Relaxed structures from a DFT study of an ordered monolayer of the phosphonic acid C18H39O3P (R-PO(OH)2 → RPO3H* + ½ H2, R = octadecyl) on bare Rh(111)

They can include metastable forms, forms that only their symmetry keeps from distorting, and reference structures, such as a clean host or a free molecule. Many lattices were held, and may come from another functional. Learned potentials proposed many of the starting structures, and made any amorphous part.

A slab (36 C, 76 H, 6 O, 2 P and 28 Rh atoms), relaxed in rev-vdW-DF2 with the first 14 atoms held:
148
Lattice="-6.6964 -6.9591 0 4.0178 -2.3197 0 0 0 54" pbc="T T F"
Rh -2.678 -7.732 1
Rh -4.018 -5.413 1
Rh -1.339 -5.413 1
Rh -2.679 -3.093 1
Rh 0 -3.093 1
Rh 2.679 -3.093 1
Rh 1.339 -0.773 1
Rh -5.357 -6.186 3.187
Rh -2.678 -6.186 3.187
Rh 0 -6.186 3.187
Rh -1.339 -3.866 3.187
Rh 1.339 -3.866 3.187
Rh 0 -1.546 3.187
Rh 2.679 -1.546 3.187
Rh 0.001 -4.643 5.341
Rh -1.336 -2.316 5.333
Rh -2.678 -9.273 5.366
Rh -4.02 -6.955 5.385
Rh -1.332 -6.953 5.398
Rh -2.68 -4.646 5.364
Rh 1.348 -2.311 5.371
Rh -2.675 -7.735 7.508
Rh -2.674 -3.083 7.489
Rh -0.006 -3.109 7.478
Rh 2.657 -3.12 7.534
Rh -4.016 -5.423 7.601
Rh -1.32 -5.401 7.577
Rh 1.341 -0.781 7.573
O 2.667 -3.467 9.592
O -3.836 -5.557 9.709
O -1.283 -5.107 9.709
O 1.216 -0.836 9.706
H -3.968 -7.955 10.235
H 0.157 -5.38 10.23
P -0.158 -0.55 10.337
P -2.651 -4.881 10.398
O -3.025 -8.252 10.484
O -2.908 -3.318 10.506
H 0.203 -2.288 11.886
H -2.374 -6.586 12.002
C -0.122 -1.238 12.004
C -2.49 -5.492 12.093
H -0.383 -5.015 12.323
H -1.162 -1.26 12.378
H -4.925 -7.241 12.461
H -3.454 -5.3 12.6
C -1.324 -4.883 12.885
H -1.47 -3.792 12.991
C 0.804 -0.476 12.959
H -2.313 -8.763 13.18
H 1.539 -2.204 14.023
H -1.123 -6.621 14.164
C -1.158 -5.518 14.27
C 1.063 -1.233 14.26
H 0.988 -5.277 14.367
H -3.829 -7.088 14.694
H 0.099 -1.477 14.751
H -2.049 -5.301 14.892
C 0.104 -5.042 14.992
H 0.084 -3.938 15.078
C -4.743 -7.414 15.227
H -5.261 -6.486 15.541
H 2.891 -2.173 16.142
H -3.732 -4.434 16.311
C 0.293 -5.648 16.384
H -1.569 -3.157 16.434
C -4.337 -8.215 16.463
H -2.567 -7.042 16.868
H -0.573 -5.381 17.022
H 1.453 -1.601 17
H 1.601 -4.084 17.111
C -2.433 -2.871 17.064
C -3.447 -7.425 17.421
H -3.993 -6.53 17.779
H -6.449 -6.82 18.258
H -2.255 -4.541 18.435
C -2.241 -3.434 18.473
H -0.083 -3.257 18.511
C -2.968 -8.241 18.62
H -1.193 -7.063 18.993
H 0.914 -5.462 19.104
C -0.947 -2.963 19.139
H -0.934 -1.856 19.171
H 2.851 -1.66 19.184
C -2.059 -7.454 19.562
H -2.601 -6.564 19.939
H -5.033 -6.85 20.365
H -0.763 -4.616 20.527
C -0.755 -3.509 20.554
H 1.403 -3.323 20.605
C -5.571 -5.959 20.745
H -3.792 -4.782 21.109
H -1.622 -3.217 21.179
C 0.533 -3.029 21.225
H -2.418 -8.669 21.318
H 0.543 -1.922 21.252
C -4.655 -5.175 21.683
H -1.176 -6.606 22.065
H -3.612 -6.896 22.476
H 0.704 -4.677 22.619
C 0.714 -3.57 22.644
H 2.871 -3.383 22.706
C -4.144 -6.004 22.86
H -2.357 -4.837 23.219
H -0.157 -3.275 23.261
C 1.998 -3.091 23.323
H -5.008 -6.393 23.436
H 2.007 -1.984 23.355
C -3.221 -5.225 23.795
H -3.754 -4.332 24.178
H -2.179 -6.946 24.589
C 2.172 -3.638 24.74
H -1.853 -2.426 24.709
H 0.31 -1.125 24.813
C -2.714 -6.055 24.973
H -0.928 -4.887 25.343
H 1.297 -3.348 25.354
C -0.567 -0.84 25.428
H -3.579 -6.446 25.544
H 3.457 -2.053 25.466
C -1.794 -5.279 25.914
H -2.33 -4.389 26.298
H -0.754 -7.003 26.705
H -0.398 -2.504 26.802
C -0.397 -1.397 26.841
H 1.757 -1.185 26.923
C -1.29 -6.114 27.09
H 0.497 -4.955 27.476
H 2.741 -3.437 27.452
C 0.876 -0.917 27.54
H -5.824 -6.77 27.594
H -2.158 -6.507 27.656
C -0.375 -5.342 28.04
H -0.909 -4.45 28.42
H -3.367 -4.747 28.838
H 1.064 -2.599 28.882
C 1.049 -1.496 28.945
H -3.481 -8.208 29.058
C 0.117 -6.178 29.222
C -4.381 -7.96 29.645
H -2.099 -2.699 29.645
H 0.164 -1.239 29.556
H -4.401 -6.866 29.774
H -0.757 -6.566 29.779
C 1.026 -5.398 30.171
H 0.5 -4.529 30.599
H 2.431 -1.454 30.642
H -2.645 -3.706 31.008

A slab (36 C, 76 H, 6 O, 2 P and 28 Rh atoms), relaxed in rev-vdW-DF2 with the first 14 atoms held:
148
Lattice="-6.6964 -6.9591 0 4.0178 -2.3197 0 0 0 54" pbc="T T F"
Rh -2.678 -7.732 1
Rh -4.018 -5.413 1
Rh -1.339 -5.413 1
Rh -2.679 -3.093 1
Rh 0 -3.093 1
Rh 2.679 -3.093 1
Rh 1.339 -0.773 1
Rh -5.357 -6.186 3.187
Rh -2.678 -6.186 3.187
Rh 0 -6.186 3.187
Rh -1.339 -3.866 3.187
Rh 1.339 -3.866 3.187
Rh 0 -1.546 3.187
Rh 2.679 -1.546 3.187
Rh -2.678 -9.276 5.326
Rh -4.014 -6.951 5.348
Rh 1.335 -2.324 5.331
Rh -1.347 -6.961 5.399
Rh -2.696 -4.634 5.392
Rh -0.006 -4.632 5.394
Rh -1.347 -2.32 5.367
Rh -2.687 -7.736 7.543
Rh -1.343 -5.41 7.51
Rh 2.676 -3.08 7.48
Rh 1.32 -0.771 7.45
Rh -4.032 -5.413 7.616
Rh -2.682 -3.094 7.591
Rh 0.011 -3.065 7.571
O -3.318 -8.153 9.499
O -4.091 -5.681 9.706
O -2.562 -3.107 9.732
O -0.03 -2.561 9.69
P -3.947 -7.051 10.387
H 0.057 -5.044 10.358
H 0.845 -1.269 10.364
P -1.202 -3.219 10.452
O -0.836 -4.731 10.752
O -5.33 -7.601 10.956
H -1.957 -6.592 11.537
H 2.439 -3.637 11.741
C -2.967 -6.87 11.88
C -1.428 -2.377 12.026
H -2.899 -7.872 12.34
H -3.621 -4.863 12.35
H -2.385 -2.725 12.456
H 0.68 -2.316 12.548
C -3.505 -5.832 12.871
C -0.288 -2.495 13.044
H -4.515 -6.121 13.216
H -0.258 -3.519 13.46
H -1.556 -5.431 13.699
H 3.456 -2.787 13.702
C -2.572 -5.667 14.07
C -0.463 -1.47 14.164
H -3.128 -3.625 14.527
H -2.481 -6.636 14.601
H 1.636 -1.259 14.643
H -1.419 -1.654 14.692
C -3.013 -4.59 15.061
C 0.68 -1.433 15.175
H -4.017 -4.834 15.46
H -2.311 -8.648 15.714
H 0.78 -2.419 15.671
H -1.019 -4.209 15.803
C -2.027 -4.413 16.215
C 0.473 -0.346 16.227
H 1.503 -4.668 16.645
H -0.492 -0.517 16.743
H -4.139 -7.034 16.761
H -1.935 -5.371 16.766
C -2.4 -3.303 17.197
C -5.11 -7.202 17.268
H 0.626 -5.835 17.642
H -1.439 -7.441 17.734
H 1.686 -1.208 17.802
H -0.371 -2.939 17.852
C -5.363 -6.083 18.278
C -1.364 -3.123 18.307
H 2.225 -3.363 18.72
H -2.327 -8.567 18.764
H -3.3 -5.786 18.873
H -1.264 -4.073 18.869
C -1.688 -1.993 19.282
C -4.286 -5.948 19.352
H 1.343 -4.496 19.75
H -0.639 -6.181 19.774
H -4.198 -6.903 19.908
H 0.359 -1.654 19.899
C -4.572 -4.814 20.335
C -0.63 -1.822 20.371
H -1.545 -7.296 20.802
H 3.003 -2.051 20.776
H -0.534 -2.769 20.939
H -2.522 -4.502 20.965
C 3.091 -3 21.343
C -3.516 -4.66 21.428
H 0.123 -4.887 21.824
H 2.102 -3.162 21.812
H -5.57 -7.331 21.962
H -3.437 -5.608 21.997
C 0.201 -5.834 22.394
C 0.134 -0.521 22.432
H -2.894 -7.701 22.824
H -0.796 -5.992 22.85
H -1.774 -3.204 23.044
H 0.211 -1.466 23.005
C -2.828 -8.648 23.396
C -2.773 -3.352 23.498
H 0.88 -3.573 23.871
H 2.871 -1.832 23.857
H -4.795 -6.051 24.032
H -2.705 -4.295 24.077
C -5.793 -6.182 24.494
C 0.941 -4.516 24.451
H -2.098 -6.397 24.879
H -0.063 -4.661 24.895
H -5.737 -7.127 25.071
H -1.039 -1.905 25.125
C -2.048 -7.344 25.453
C 1.972 -4.355 25.567
H -3.049 -7.472 25.909
H 1.651 -2.246 25.911
H -4.015 -4.771 26.098
H -1.998 -2.973 26.157
C 1.672 -3.183 26.501
C -0.998 -7.211 26.556
H -1.297 -5.104 26.948
H 0.653 -3.298 26.919
H -4.972 -5.839 27.129
H -0.318 -0.637 27.226
C -1.257 -6.053 27.519
C 2.677 -3.035 27.643
H -4.291 -7.871 27.918
H -2.258 -6.171 27.979
H -3.222 -3.509 28.154
H -1.349 -1.636 28.259
C 2.401 -1.827 28.54
C -0.202 -5.935 28.619
H -0.467 -3.808 29.026
H 1.38 -1.907 28.955
H -4.187 -4.562 29.192
H -2.259 -8.538 29.289
C -0.453 -4.767 29.572
C -3.287 -8.635 29.678
H -1.426 -4.871 30.082
H -3.499 -7.745 30.292
H 0.328 -4.698 30.346
H 3.389 -2.555 30.345

A slab (36 C, 76 H, 6 O, 2 P and 28 Rh atoms), relaxed in rev-vdW-DF2 with the first 14 atoms held:
148
Lattice="-6.6964 -6.9591 0 4.0178 -2.3197 0 0 0 54" pbc="T T F"
Rh -2.678 -7.732 1
Rh -4.018 -5.413 1
Rh -1.339 -5.413 1
Rh -2.679 -3.093 1
Rh 0 -3.093 1
Rh 2.679 -3.093 1
Rh 1.339 -0.773 1
Rh -5.357 -6.186 3.187
Rh -2.678 -6.186 3.187
Rh 0 -6.186 3.187
Rh -1.339 -3.866 3.187
Rh 1.339 -3.866 3.187
Rh 0 -1.546 3.187
Rh 2.679 -1.546 3.187
Rh -0.007 -4.645 5.338
Rh -1.337 -2.318 5.326
Rh -6.69 -6.959 5.382
Rh -4.018 -6.95 5.39
Rh -1.34 -6.95 5.413
Rh -2.684 -4.644 5.355
Rh 1.344 -2.317 5.35
Rh -2.677 -3.078 7.474
Rh -0.011 -3.106 7.474
Rh 2.661 -3.135 7.512
Rh -2.666 -7.736 7.553
Rh -4.012 -5.4 7.581
Rh -1.329 -5.382 7.586
Rh 1.337 -0.795 7.554
O 2.52 -3.249 9.593
O -3.926 -5.423 9.7
O -1.38 -4.938 9.726
O 1.444 -0.906 9.767
O -2.725 -8.078 9.863
H -5.971 -6.419 9.946
P 2.558 -1.855 10.208
H 0.048 -5.276 10.332
P -2.748 -4.78 10.431
O -3.065 -3.249 10.706
H -2.179 -6.536 11.896
H 0.846 -3.369 11.865
C 2.617 -2.095 11.985
C -2.538 -5.509 12.072
H 3.499 -2.749 12.119
H -4.62 -5.99 12.427
H -3.845 -8.097 12.47
H -1.711 -4.954 12.554
C 1.375 -2.751 12.609
H 0.673 -1.965 12.938
C -3.781 -5.513 12.97
H -4.098 -4.476 13.18
H -1.74 -2.209 13.425
C 1.763 -3.624 13.803
H -3.029 -7.222 14.066
H -0.189 -4.52 14.059
C -3.528 -6.26 14.285
H 2.504 -3.087 14.429
H -5.559 -6.992 14.457
C 0.584 -4.027 14.68
H -2.802 -5.691 14.896
C -4.786 -6.539 15.112
H 0.108 -3.117 15.095
H -2.631 -3.581 15.399
H -5.215 -5.588 15.48
C 0.984 -4.96 15.82
H -4.114 -8.434 15.903
H -1.02 -5.678 16.19
C -4.52 -7.479 16.289
H 1.819 -4.506 16.391
H 0.129 -1.191 16.514
C -0.167 -5.274 16.771
H -3.721 -7.052 16.927
H -0.533 -4.333 17.227
C 0.949 -0.81 17.154
H -3.472 -4.892 17.415
H -6.12 -6.825 17.597
H 1.564 -2.776 17.816
C 0.198 -6.265 17.872
H -1.834 -6.904 18.234
C 1.233 -1.821 18.266
H -2.957 -3.558 18.449
H -0.822 -2.423 18.591
C -0.962 -6.551 18.822
H 2.09 -1.465 18.873
C 0.044 -2.082 19.191
H -1.287 -5.606 19.299
H -4.345 -6.211 19.421
H -0.273 -1.131 19.663
H 0.646 -4.069 19.802
C -4.653 -5.26 19.899
H -2.684 -8.168 20.268
C 0.347 -3.114 20.277
H -3.773 -4.92 20.48
H -1.706 -3.693 20.656
C -1.8 -7.841 20.852
H 1.229 -2.783 20.861
C -0.818 -3.367 21.234
H -2.097 -6.892 21.338
H -5.218 -7.517 21.437
H -1.11 -2.416 21.72
H -0.213 -5.362 21.816
C -5.505 -6.564 21.923
C -0.5 -4.411 22.305
H 3.157 -2.495 22.306
H -4.615 -6.243 22.499
H -2.547 -4.99 22.71
C -2.649 -9.132 22.883
H 0.394 -4.088 22.875
C -1.651 -4.665 23.277
H -2.937 -8.177 23.365
H 0.624 -1.848 23.477
H -1.937 -3.715 23.768
H -1.041 -6.662 23.851
C 0.341 -0.892 23.958
C -1.32 -5.71 24.343
H 2.306 -3.774 24.354
H -5.462 -7.529 24.53
H -3.361 -6.293 24.775
H -0.419 -5.388 24.901
C -0.818 -1.13 24.924
C -2.46 -5.962 25.33
H 2.917 -2.492 25.402
H -0.22 -3.121 25.531
H -2.742 -5.01 25.817
H -1.83 -7.951 25.911
C -0.502 -2.162 26.006
C -2.113 -6.998 26.399
H -2.548 -2.738 26.419
H 0.393 -1.834 26.571
H -4.145 -7.595 26.853
H -1.21 -6.665 26.948
C -1.655 -2.395 26.981
C -3.242 -7.251 27.397
H 2.073 -3.753 27.444
H -1.034 -4.367 27.612
H -3.527 -6.297 27.88
H -6.609 -6.907 27.99
C -1.326 -3.408 28.078
C -2.881 -8.275 28.474
H -3.383 -3.99 28.522
H -0.436 -3.06 28.636
H -1.981 -7.927 29.016
H 1.775 -1.924 28.955
C -2.482 -3.637 29.053
C 2.683 -1.566 29.47
H 1.266 -5.024 29.575
H -2.227 -4.389 29.816
H -4.283 -7.601 30.006
H 2.961 -2.322 30.221

A slab (36 C, 76 H, 6 O, 2 P and 28 Rh atoms), relaxed in rev-vdW-DF2 with the first 14 atoms held:
148
Lattice="-6.6964 -6.9591 0 4.0178 -2.3197 0 0 0 54" pbc="T T F"
Rh -2.678 -7.732 1
Rh -4.018 -5.413 1
Rh -1.339 -5.413 1
Rh -2.679 -3.093 1
Rh 0 -3.093 1
Rh 2.679 -3.093 1
Rh 1.339 -0.773 1
Rh -5.357 -6.186 3.187
Rh -2.678 -6.186 3.187
Rh 0 -6.186 3.187
Rh -1.339 -3.866 3.187
Rh 1.339 -3.866 3.187
Rh 0 -1.546 3.187
Rh 2.679 -1.546 3.187
Rh -6.693 -6.959 5.373
Rh -4.02 -6.967 5.37
Rh -1.339 -6.962 5.356
Rh -2.677 -4.645 5.357
Rh -0.001 -4.635 5.366
Rh -1.331 -2.321 5.362
Rh 1.342 -2.321 5.366
Rh -2.698 -7.734 7.532
Rh -4.006 -5.399 7.512
Rh -1.334 -5.385 7.536
Rh -2.676 -3.09 7.483
Rh 2.671 -3.113 7.53
Rh -0.012 -3.105 7.588
Rh 1.325 -0.77 7.552
O -1.252 -5.484 9.636
O -2.696 -7.659 9.733
O 0.126 -3.116 9.738
O -4.183 -5.464 9.795
O 1.286 -0.787 9.792
H -4.415 -6.454 9.888
O 2.643 -2.926 9.945
H 3.391 -2.241 9.958
P -1.455 -6.879 10.183
P 1.224 -2.239 10.299
H -3.243 -4.159 11.786
C -1.369 -6.792 11.97
C 1.151 -2.25 12.12
H -0.14 -5.036 12.21
H -1.421 -7.829 12.349
H -2.256 -6.26 12.351
C -0.065 -6.119 12.41
H 1.101 -3.317 12.4
H 3.281 -1.972 12.359
H 0.19 -1.794 12.42
H -4.349 -7.453 12.58
C 2.351 -1.577 12.807
H -1.637 -3.937 13.675
C -3.784 -4.073 13.877
H -3.806 -5.168 14.051
H 1.605 -4.753 14.179
C -2.436 -3.53 14.325
C 2.419 -1.789 14.33
H -2.125 -8.582 14.405
H -0.569 -5.977 14.515
H 2.379 -2.874 14.543
H -2.964 -7.077 14.777
H 1.527 -1.352 14.818
C -2.997 -8.17 14.95
H 0.019 -3.766 15.617
C -2.136 -3.855 15.782
H -2.184 -4.952 15.929
H -0.735 -2.244 16.096
C -0.783 -3.34 16.251
C -2.804 -8.449 16.447
H -4.662 -6.01 16.375
H -2.934 -3.437 16.426
H -0.173 -0.262 16.625
H -1.428 -6.817 16.826
H -3.643 -8.015 17.024
C -1.471 -7.912 16.984
H 1.648 -3.569 17.572
C -0.507 -3.658 17.714
H -0.559 -4.754 17.867
H 0.89 -2.045 18.035
C 0.841 -3.14 18.196
H -3.063 -5.798 18.332
H -1.313 -3.233 18.343
C -5.224 -5.896 18.463
H -5.27 -6.99 18.628
H -3.823 -4.277 18.798
C -3.871 -5.372 18.958
H -2.018 -7.788 19.082
H -0.753 -1.036 19.526
C 1.109 -3.45 19.664
H 1.057 -4.546 19.822
H 2.502 -1.834 19.988
C 2.456 -2.929 20.15
H -1.425 -5.581 20.286
H 0.299 -3.023 20.287
C -3.585 -5.676 20.432
H -3.632 -6.77 20.597
H -2.18 -4.059 20.755
C -2.229 -5.154 20.915
H -4.389 -5.248 21.06
H 0.864 -0.82 21.479
C 2.725 -3.237 21.619
H -1.343 -2.012 21.778
H -2.578 -8.578 21.944
C 0.055 -0.394 22.104
H 0.219 -5.363 22.245
H 1.916 -2.81 22.242
C -1.941 -5.459 22.388
H -1.988 -6.554 22.551
H -0.538 -3.842 22.716
C -0.587 -4.937 22.873
H -2.746 -5.032 23.017
H -4.212 -7.561 23.436
C 0.327 -0.705 23.573
H 0.278 -1.8 23.729
H -4.979 -6.045 23.912
C -5.022 -7.142 24.063
H -2.163 -2.82 24.219
H 3.535 -2.6 24.197
C -0.306 -5.248 24.345
H -0.349 -6.343 24.502
H 1.085 -3.626 24.694
C 1.041 -4.722 24.843
H -1.117 -4.827 24.97
H -2.594 -7.341 25.404
C -4.752 -7.464 25.531
H 1.903 -1.602 25.675
H -3.376 -5.84 25.9
C -3.411 -6.938 26.035
H -5.568 -7.053 26.155
H -0.55 -2.585 26.22
C 1.307 -5.044 26.315
H -2.742 -3.821 26.46
H 2.669 -3.408 26.704
C -1.379 -2.187 26.838
H 0.482 -4.639 26.932
H -0.965 -7.107 27.383
C -3.138 -7.281 27.5
H -3.163 -8.38 27.621
H -1.784 -5.636 27.947
C -1.801 -6.737 27.999
H -3.959 -6.891 28.128
H 1.043 -2.295 28.232
C -1.126 -2.526 28.308
H -1.127 -3.624 28.432
C 0.189 -1.955 28.84
H 0.185 -0.853 28.814
H -1.969 -2.153 28.918
H -1.605 -7.024 29.044
H 0.373 -2.262 29.882

A slab (18 C, 38 H, 3 O, 1 P and 16 Rh atoms), relaxed in rev-vdW-DF2 with the first 8 atoms held:
76
Lattice="-2.6785 -4.6394 0 4.0178 -2.3197 0 0 0 54" pbc="T T F"
Rh 1.339 -5.413 1
Rh 0 -3.093 1
Rh 2.679 -3.093 1
Rh 1.339 -0.773 1
Rh -1.339 -3.866 3.187
Rh 1.339 -3.866 3.187
Rh 0 -1.547 3.187
Rh 2.679 -1.547 3.187
Rh 0.005 -4.64 5.367
Rh -1.336 -2.334 5.382
Rh 1.338 -2.325 5.352
Rh 0.003 -0.002 5.353
Rh 2.689 -3.088 7.489
Rh 1.337 -0.782 7.51
Rh 1.345 -5.427 7.552
Rh 0.017 -3.071 7.565
O 1.191 -5.488 9.688
O 0.287 -3.057 9.67
H -1.921 -4.315 10.176
O -1.211 -5.035 10.347
P 0.264 -4.433 10.333
H 2.857 -3.856 11.561
C 0.776 -4.306 12.055
H 1.913 -2.473 12.132
C 2.09 -3.55 12.298
H 0.857 -5.35 12.409
H -0.051 -3.845 12.622
H 0.541 -0.64 13.359
C 2.599 -3.809 13.72
H -1.136 -2.555 13.813
C -0.239 -0.616 14.146
H 0.764 -6.523 14.219
H 1.769 -3.667 14.44
H -0.44 -4.629 15.193
H 0.774 -2.065 15.391
C 0.369 -1.04 15.483
C -1.211 -4.742 15.982
H -1.633 -3.73 16.138
H -0.431 -1.104 16.247
H 1.286 -4.09 16.996
H 2.591 -1.575 17.101
C -0.54 -5.218 17.27
C 0.528 -4.256 17.788
H 0.071 -3.265 17.978
H -1.31 -5.369 18.053
H 3.039 -3.595 18.784
H 1.691 -5.732 18.863
C 1.226 -4.746 19.056
C 2.287 -3.776 19.578
H 0.47 -4.922 19.847
H 1.821 -2.792 19.778
H -0.554 -2.932 20.639
H 0.786 -0.791 20.569
C -1.023 -1.949 20.839
C 0.034 -0.977 21.363
H 2.243 -4.454 21.633
H 3.581 -2.314 21.563
H -0.126 -4.949 22.362
H 1.213 -2.45 22.427
C 0.741 -1.467 22.625
C -0.883 -5.132 23.151
H -1.354 -4.149 23.346
H -0.012 -1.653 23.417
H 1.639 -4.479 24.175
H 2.964 -1.966 24.225
C -0.185 -5.622 24.42
C 0.868 -4.65 24.953
H 0.4 -3.663 25.132
H 1.735 -1.165 25.206
H -0.64 -1.648 26.017
H -2.007 -3.796 26.058
C 1.543 -5.13 26.239
C 2.59 -4.151 26.768
H 0.77 -5.299 27.011
H 2.136 -3.175 27.009
H -0.939 -2.21 27.68

A slab (18 C, 38 H, 3 O, 1 P and 16 Rh atoms), relaxed in rev-vdW-DF2 with the first 8 atoms held:
76
Lattice="-2.6785 -4.6394 0 4.0178 -2.3197 0 0 0 54" pbc="T T F"
Rh 1.339 -5.413 1
Rh 0 -3.093 1
Rh 2.679 -3.093 1
Rh 1.339 -0.773 1
Rh -1.339 -3.866 3.187
Rh 1.339 -3.866 3.187
Rh 0 -1.547 3.187
Rh 2.679 -1.547 3.187
Rh 0.003 -4.64 5.368
Rh -1.333 -2.334 5.374
Rh 1.339 -2.32 5.363
Rh 0.003 -0.004 5.352
Rh 1.349 -5.42 7.523
Rh 2.685 -3.098 7.478
Rh 1.334 -0.788 7.537
Rh 0.018 -3.07 7.575
O 1.156 -5.546 9.677
O 0.216 -3.13 9.741
O -1.32 -5.185 9.916
H -2.041 -4.445 9.942
P 0.126 -4.558 10.249
H 3.085 -2.17 11.877
C 0.313 -4.642 12.044
H 1.359 -4.348 12.246
H -0.333 -3.878 12.513
C 0.022 -6.052 12.586
H 1.607 -1.57 12.624
H -0.691 -1.496 13.702
H 1.742 -6.167 13.891
C 0.646 -6.311 13.959
C 3.034 -3.08 14.479
H 1.942 -3.204 14.619
H 0.288 -5.56 14.69
H -0.321 -3.244 15.497
H 0.833 -0.993 15.63
C -0.259 -1.1 15.781
C -0.564 -2.508 16.291
H 2.365 -4.928 16.47
H 3.49 -2.679 16.56
H 0.112 -5.02 17.275
H 1.286 -2.784 17.381
C 0.198 -2.876 17.564
C -0.113 -4.284 18.074
H -1.2 -4.374 18.266
H -0.035 -2.139 18.358
H 1.747 -4.573 19.143
H 3.239 -2.164 19.05
C 0.66 -4.659 19.337
C 0.345 -6.065 19.849
H 1.938 -1.511 20.049
H 0.44 -3.921 20.134
H -0.31 -1.628 20.827
H -1.807 -4.036 20.908
C 1.125 -6.442 21.108
C 3.491 -3.207 21.624
H 2.405 -3.293 21.824
H 0.91 -5.703 21.906
H 0.156 -3.406 22.621
H 1.339 -1.176 22.684
C 0.253 -1.258 22.885
C -0.062 -2.659 23.411
H -1.149 -2.741 23.608
H 0.04 -0.513 23.678
H 0.644 -5.169 24.43
H 1.799 -2.929 24.482
C 0.713 -3.018 24.678
C 0.404 -4.417 25.209
H -0.684 -4.51 25.389
H 0.489 -2.272 25.465
H 2.247 -4.675 26.312
H 3.754 -2.293 26.27
C 1.159 -4.763 26.494
C 0.833 -6.16 27.019
H 0.919 -4.009 27.267
H 2.438 -1.616 27.252
H 1.398 -6.394 27.935

A slab (18 C, 38 H, 3 O, 1 P and 16 Rh atoms), relaxed in rev-vdW-DF2 with the first 8 atoms held:
76
Lattice="-2.6785 -4.6394 0 4.0178 -2.3197 0 0 0 54" pbc="T T F"
Rh 1.339 -5.413 1
Rh 0 -3.093 1
Rh 2.679 -3.093 1
Rh 1.339 -0.773 1
Rh -1.339 -3.866 3.187
Rh 1.339 -3.866 3.187
Rh 0 -1.547 3.187
Rh 2.679 -1.547 3.187
Rh 1.341 -2.327 5.348
Rh -0.002 -4.656 5.392
Rh -2.675 -4.641 5.367
Rh 2.673 -4.647 5.35
Rh 0.008 -3.089 7.492
Rh 2.671 -3.095 7.493
Rh 1.352 -5.392 7.585
Rh 1.335 -0.787 7.551
O 0.887 -0.938 9.596
O 1.541 -5.384 9.734
H 0.375 -4.47 10.442
P -1.829 -4.289 10.435
O -0.354 -3.935 10.907
H 2.847 -2.399 11.506
C 3.872 -2.269 11.902
H 0.436 -2.028 12.062
H 1.186 -5.984 12.508
C 0.256 -1.173 12.734
H 2.227 -4.015 13.158
H 1.2 -0.97 13.271
C -0.849 -1.546 13.724
H -0.37 -3.649 13.847
H 2.974 -3.016 14.408
C -0.549 -2.802 14.539
H 1.399 -5.603 14.95
H 0.395 -2.666 15.102
C -1.673 -3.157 15.513
H -1.257 -5.277 15.655
H 2.172 -4.622 16.198
C -1.404 -4.415 16.336
H 3.217 -2.525 16.779
H -0.448 -4.3 16.885
C 0.156 -0.097 17.326
H 0.548 -2.221 17.474
H 1.353 -6.193 18.008
C 0.411 -1.356 18.154
H 2.349 -4.088 18.598
H 1.368 -1.251 18.701
C -0.71 -1.666 19.145
H -0.325 -3.79 19.29
H 3.172 -3.122 19.826
C -0.459 -2.927 19.971
H 1.48 -5.655 20.424
H 0.5 -2.824 20.516
C -1.577 -3.237 20.966
H -1.201 -5.365 21.102
H 2.312 -4.696 21.652
C -1.325 -4.502 21.786
H -0.362 -4.406 22.325
H 3.294 -2.583 22.251
C 0.24 -0.168 22.789
H 0.613 -2.296 22.925
H 1.456 -6.264 23.472
C 0.492 -1.433 23.609
H 2.434 -4.148 24.08
H 1.457 -1.337 24.144
C -0.618 -1.735 24.615
H -0.249 -3.864 24.749
H 3.281 -3.193 25.301
C -0.367 -3.001 25.434
H 1.58 -5.719 25.905
H 0.598 -2.908 25.968
C -1.476 -3.303 26.442
H -1.089 -5.445 26.602
H 2.423 -4.757 27.121
C -1.214 -4.568 27.259
H -0.292 -4.47 27.856
H -2.042 -4.784 27.953

A slab (18 C, 38 H, 3 O, 1 P and 16 Rh atoms), relaxed in rev-vdW-DF2 with the first 8 atoms held:
76
Lattice="2.6785 4.6394 0 -5.3571 0 0 0 0 54" pbc="T T F"
Rh -2.679 1.546 1
Rh 0 1.546 1
Rh -1.339 3.866 1
Rh 1.339 3.866 1
Rh -4.018 0.773 3.187
Rh -1.339 0.773 3.187
Rh -2.679 3.093 3.187
Rh 0 3.093 3.187
Rh -4.006 2.313 5.363
Rh -1.334 2.33 5.375
Rh -2.679 4.634 5.367
Rh 0.002 4.639 5.368
Rh 0.004 1.547 7.488
Rh -2.664 1.557 7.545
Rh 1.337 3.848 7.527
Rh -1.347 3.871 7.588
O -2.439 1.506 9.64
O -1.35 4.085 9.822
O 1.147 3.739 9.944
H 2.099 4.008 10.093
P -2.744 0.148 10.26
H -0.877 1.538 11.812
C -2.722 0.415 12.046
H -3.465 1.214 12.22
C -1.337 0.855 12.552
H -0.403 4.149 12.564
H 2.007 4.611 12.621
H 0.557 2.456 13.696
H -2.008 2.488 13.79
C -1.405 1.565 13.906
C -0.031 1.925 14.471
H -1.954 0.938 14.636
H 0.534 0.996 14.689
H 1.889 3.624 15.503
H -0.648 3.727 15.489
C -0.098 2.794 15.726
C 1.275 3.15 16.295
H -0.699 2.282 16.502
H -3.546 2.221 16.572
H -1.997 0.374 17.217
H -4.826 0.234 17.289
C 1.207 4.081 17.505
C -2.78 4.431 18.083
H 0.582 3.617 18.292
H -2.264 3.5 18.392
H -0.681 1.683 18.956
H -3.516 1.524 19.066
C -0.171 0.75 19.27
C -4.16 1.095 19.858
H -0.811 0.313 20.061
H -3.655 0.163 20.181
H 0.621 2.998 20.712
H -2.217 2.833 20.841
C 1.124 2.065 21.037
C -2.867 2.408 21.631
H 0.477 1.637 21.826
H -2.367 1.475 21.961
H 1.911 4.314 22.476
H -0.931 4.158 22.622
C -2.945 3.382 22.806
C -1.582 3.727 23.406
H -3.596 2.956 23.594
H -1.08 2.795 23.734
H 0.508 0.987 24.26
H -2.339 0.849 24.425
C -4.348 0.054 24.587
C -2.99 0.397 25.199
H -2.323 4.26 25.368
H 0.197 4.102 25.51
H -3.588 2.275 26.086
H -1.055 2.135 26.264
C -3.084 1.34 26.398
C -1.721 1.668 27.008
H -3.737 0.886 27.166
H -1.221 0.754 27.369
H -1.811 2.359 27.86
